- Pb3HgVP4 (P-43m), at 2 GPa: GGA-PBEsol (remark: doubtful) average DOS within approximately ±0.2 eV of the Fermi level 0.472 states/eV per atom
- HfSiCSn (P3m1): GGA-PBE (remark: doubtful: the cell's symmetry or starting geometry may have kept it from a lower structure) average DOS within approximately ±0.2 eV of the Fermi level 0.567 states/eV per atom
- CuCo2GaO4 (copper cobalt gallium oxide) (C2/m), +1.6% (100) biaxial strain: GGA-PBE average DOS within approximately ±0.2 eV of the Fermi level 0.250 states/eV per atom
- W2MoGe3Si3 (I4mm), +2% (001) biaxial strain: WC (remark: doubtful: the average over energy may be far from the value at the Fermi level itself, and can even change the other way) average DOS within approximately ±0.2 eV of the Fermi level 0.155 states/eV per atom
- SnCd2Se2Te (P3m1), on the lattice of SnGe2Se2Te: GGA-PBEsol average DOS within approximately ±0.2 eV of the Fermi level 0.143 states/eV per atom
- InVO3 (indium vanadium oxide) (R3c), -2.4% uniaxial deformation along [0001]: GGA-PBEsol average DOS within approximately ±0.2 eV of the Fermi level 0.589 states/eV per atom, spin polarization near the Fermi level 95.53 %, largest atomic spin magnetic moment 1.434 Bohr magnetons, energy difference ΔE with respect to the unstrained lattice 2.080 meV atom⁻¹, uniaxial stress (tension positive) -2.435 GPa
- CuO (P42/mmc): r²SCAN average DOS within approximately ±0.2 eV of the Fermi level 0.542 states/eV per atom, average v_F 3.042 10⁵ m/s
- HfSi3C2Ge2 (P3m1): GGA-PBE average DOS within approximately ±0.2 eV of the Fermi level 0.325 states/eV per atom
- VSbS3 (P3m1): GGA-PBE average DOS within approximately ±0.2 eV of the Fermi level 0.239 states/eV per atom, spin polarization near the Fermi level 99.41 %, largest atomic spin magnetic moment 2.313 Bohr magnetons
- Fe2Co3Pt3 intermetallic (P4mm), ε = +1% along [100], all other strain components zero: DFT-LDA average DOS within approximately ±0.2 eV of the Fermi level 0.892 states/eV per atom, spin polarization near the Fermi level -30.19 %, largest atomic spin magnetic moment 2.936 Bohr magnetons
- NiCu2Al intermetallic (Cmmm): vdW-DF-cx average DOS within approximately ±0.2 eV of the Fermi level 0.517 states/eV per atom, average v_F 4.705 10⁵ m/s
- HfN (hafnium nitride) (F-43m), +1% (110) biaxial strain: PW91 average DOS within approximately ±0.2 eV of the Fermi level 0.324 states/eV per atom, average v_F 7.373 10⁵ m/s
- ThOs2B2 (Fddd), +1.5% biaxial strain in the (010) plane, other dimensions held: r2SCAN+SOC average DOS within approximately ±0.2 eV of the Fermi level 0.294 states/eV per atom
- Cs3Bi (P63/mmc): r²SCAN (remark: doubtful) average DOS within approximately ±0.2 eV of the Fermi level 0.183 states/eV per atom
- Cu2CdSnO4 (copper cadmium tin oxide) (P-3m1): LDA (VWN) average DOS within approximately ±0.2 eV of the Fermi level 0.550 states/eV per atom, largest atomic spin magnetic moment 0.000 Bohr magnetons
- face-centered cubic copper: BLYP average DOS within approximately ±0.2 eV of the Fermi level 0.294 states/eV per atom, average v_F 11.45 10⁵ m/s